With HSE06, we obtain for the (110) surface of Ag7Cu3 [P4/mmm] (8.1 Å film) a calculated E_gap of 0.0 eV.